Simulation summary

[TASK] V_As centre in the near-interface region of Al2O3 on cation-terminated In0.5Ga0.5As(001), Al2O3 on the lower cation-terminated (001) side of In0.5Ga0.5As, interface 2, site 1.9 Å into the In0.5Ga0.5As with a coordination shell of 2 Ga and 2 In (remark: one site in one model; a metastable level in HSE06; includes a wider rearrangement of the stack; the same calculation in HSE06 missed its lab check): ε(+1/0) − E_VBM, In0.5Ga0.5As = 0.58 eV, ε(0/-1) − E_VBM, In0.5Ga0.5As = 0.57 eV